Q: What does PBE+D3(BJ) give for a two-dimensional structure of SnPtS₂Se₂ (space group Pm, No. 6) (2-layer slab)?
A: The cleavage energy is 0.49 J/m².